First-principles data

Na2In2(HPO4)4·H2O (P-1) was studied in r2SCAN, where its occupation n_5s per In atom equals 0.5, its occupied In 5s band centre relative to the VBM equals -6.27 eV, its occupation n_5p per In atom equals 0.8, its occupied In 5p band centre relative to the VBM equals -4.56 eV, its occupation n_1s per H atom equals 0.4 and its occupied H 1s band centre relative to the VBM equals -7.16 eV. Cu6InO8 (Fm-3m) was studied in r2SCAN, where its occupation n_2p per O atom equals 5.0 and its oxygen 2p band centre (filled states only, Fermi level at zero) equals -4.26 eV. BaGe2Li2Mg2 (R-3m) was studied in r2SCAN, where its occupation n_5p per Ba atom equals 6.0, its barium 5p band centre (filled states only, Fermi level at zero) equals -14.06 eV, its occupation n_4s per Ge atom equals 1.7, its germanium 4s band centre (filled states only, Fermi level at zero) equals -8.14 eV, its occupation n_4p per Ge atom equals 4.4 and its germanium 4p band centre (filled states only, Fermi level at zero) equals -1.83 eV. Ni6PtSb (P-6m2) was studied in r2SCAN, where its occupation n_3d per Ni atom equals 8.9, its nickel 3d band centre (filled states only, Fermi level at zero) equals -2.01 eV, its occupation n_5d per Pt atom equals 9.0, its platinum 5d band centre (filled states only, Fermi level at zero) equals -3.83 eV, its occupation n_5s per Sb atom equals 1.6 and its antimony 5s band centre (filled states only, Fermi level at zero) equals -11.02 eV. LaPdPtY (Amm2) was studied in r2SCAN, where its occupation n_4d per Pd atom equals 9.2, its palladium 4d band centre (filled states only, Fermi level at zero) equals -3.42 eV, its occupation n_5d per Pt atom equals 9.0 and its platinum 5d band centre (filled states only, Fermi level at zero) equals -3.41 eV. Within r2SCAN, GeNbRh (F-43m) is found to have an occupation n_4p per Ge atom of 3.0 and an occupied Ge 4p band centre relative to the VBM of -2.68 eV. Within r2SCAN, AlPd2Zr (P6_3/mmc) is found to have an occupation n_4d per Pd atom of 9.2, a palladium 4d band centre (filled states only, Fermi level at zero) of -3.82 eV, an occupation n_4d per Zr atom of 2.8, a zirconium 4d band centre (filled states only, Fermi level at zero) of -2.39 eV, an occupation n_3p per Al atom of 2.3 and an aluminum 3p band centre (filled states only, Fermi level at zero) of -2.92 eV. ThCr2Si2-type TlCo2Se2 (I4/mmm) was studied in r2SCAN, where its occupation n_6s per Tl atom equals 1.9, its occupied Tl 6s band centre relative to the VBM equals -5.75 eV, its occupation n_6p per Tl atom equals 1.0, its occupation n_3d per Co atom equals 7.7, its occupied Co 3d band centre relative to the VBM equals -2.54 eV and its occupation n_4p per Se atom equals 4.7. Hf5Ru6Sb (Immm) was studied in r2SCAN, where its occupation n_5p per Sb atom equals 3.2 and its antimony 5p band centre (filled states only, Fermi level at zero) equals -5.58 eV. Within r2SCAN, Mg3Ag7Ga2 (I4/mmm) is found to have an occupation n_4d per Ag atom of 9.8, a silver 4d band centre (filled states only, Fermi level at zero) of -5.30 eV, an occupation n_4s per Ga atom of 1.6, a gallium 4s band centre (filled states only, Fermi level at zero) of -6.45 eV, an occupation n_4p per Ga atom of 3.1 and a gallium 4p band centre (filled states only, Fermi level at zero) of -3.10 eV. Be2SnGeAs4 (I-4) was studied in r2SCAN, where its occupation n_5s per Sn atom equals 1.3, its occupied Sn 5s band centre relative to the VBM equals -7.87 eV, its occupation n_5p per Sn atom equals 2.2, its occupation n_4s per Ge atom equals 1.3, its occupied Ge 4s band centre relative to the VBM equals -9.31 eV and its occupation n_4p per Ge atom equals 2.4. TiNbGa (P63/mmc) was studied in r2SCAN, where its occupation n_3d per Ti atom equals 2.9, its titanium 3d band centre (filled states only, Fermi level at zero) equals -1.60 eV, its occupation n_4d per Nb atom equals 4.3, its niobium 4d band centre (filled states only, Fermi level at zero) equals -1.89 eV, its occupation n_4s per Ga atom equals 1.1 and its gallium 4s band centre (filled states only, Fermi level at zero) equals -7.00 eV. Ca4Rh4Si3 (C2/c) was studied in r2SCAN, where its occupation n_4d per Rh atom equals 8.7, its rhodium 4d band centre (filled states only, Fermi level at zero) equals -2.44 eV, its occupation n_3p per Si atom equals 3.2 and its silicon 3p band centre (filled states only, Fermi level at zero) equals -3.03 eV. Within r²SCAN+rVV10, Cl6In2KTb (R3) is found to have an occupation n_3p per K atom of 6.0, an occupied K 3p band centre relative to the VBM of -12.32 eV, an occupation n_5d per Tb atom of 1.7, an occupation n_5s per In atom of 1.9, an occupied In 5s band centre relative to the VBM of -1.84 eV and an occupation n_5p per In atom of 0.7. Within r2SCAN, YSc2As (Cmcm) is found to have an occupation n_4p per As atom of 4.0 and an arsenic 4p band centre (filled states only, Fermi level at zero) of -3.72 eV. Within r2SCAN, CaO6Rh2Te (R3) is found to have an occupation n_4d per Rh atom of 7.3, an occupied Rh 4d band centre relative to the VBM of -2.59 eV, an occupation n_5s per Te atom of 1.5, an occupied Te 5s band centre relative to the VBM of -9.71 eV, an occupation n_5p per Te atom of 1.9 and an occupied Te 5p band centre relative to the VBM of -5.65 eV. Within r²SCAN+rVV10, C20H17GeN (P-1) is found to have an occupation n_2p per N atom of 3.5, an occupied N 2p band centre relative to the VBM of -2.50 eV, an occupation n_1s per H atom of 0.7, an occupied H 1s band centre relative to the VBM of -5.00 eV, an occupation n_4s per Ge atom of 1.0 and an occupied Ge 4s band centre relative to the VBM of -8.48 eV. Within r²SCAN+rVV10, BiBrCdSe2 (Pnma) is found to have an occupation n_6s per Bi atom of 1.9, an occupied Bi 6s band centre relative to the VBM of -10.04 eV, an occupation n_6p per Bi atom of 2.3, an occupation n_4d per Cd atom of 10, an occupied Cd 4d band centre relative to the VBM of -7.86 eV and an occupation n_4p per Se atom of 4.7. Ba4InIrO8 (Cmmm) was studied in r2SCAN, where its occupation n_5p per Ba atom equals 5.9, its occupied Ba 5p band centre relative to the VBM equals -12.02 eV, its occupation n_5s per In atom equals 0.5, its occupied In 5s band centre relative to the VBM equals -6.15 eV, its occupation n_5p per In atom equals 0.7 and its occupied In 5p band centre relative to the VBM equals -4.33 eV. La2Cu4Zn5 (Fmmm) was studied in r2SCAN, where its occupation n_5d per La atom equals 2.8, its lanthanum 5d band centre (filled states only, Fermi level at zero) equals -2.21 eV, its occupation n_4f per La atom equals 0.2, its lanthanum 4f band centre (filled states only, Fermi level at zero) equals -1.76 eV, its occupation n_3d per Cu atom equals 9.7 and its copper 3d band centre (filled states only, Fermi level at zero) equals -3.20 eV. Within r2SCAN, Ga6Hf5Zr5 (Amm2) is found to have an occupation n_4p per Ga atom of 2.5 and a gallium 4p band centre (filled states only, Fermi level at zero) of -1.94 eV. Within r2SCAN, Ag2S2SeTe (Cc) is found to have an occupation n_4d per Ag atom of 9.8, an occupied Ag 4d band centre relative to the VBM of -3.24 eV, an occupation n_5s per Te atom of 1.8, an occupied Te 5s band centre relative to the VBM of -12.19 eV, an occupation n_5p per Te atom of 3.2 and an occupation n_4p per Se atom of 4.7. PS3Zr3 (I4_132) was studied in r2SCAN, where its occupation n_4d per Zr atom equals 3.0, its occupation n_3p per P atom equals 3.7, its occupied P 3p band centre relative to the VBM equals -4.49 eV, its occupation n_3p per S atom equals 4.6 and its occupied S 3p band centre relative to the VBM equals -4.09 eV. RbHC4O4Cl6 (C2/c) was studied in r²SCAN+rVV10, where its occupation n_4p per Rb atom equals 6.0, its occupied Rb 4p band centre relative to the VBM equals -8.16 eV, its occupation n_1s per H atom equals 0.5, its occupied H 1s band centre relative to the VBM equals -8.19 eV, its occupation n_2p per C atom equals 2.0 and its occupied C 2p band centre relative to the VBM equals -5.91 eV.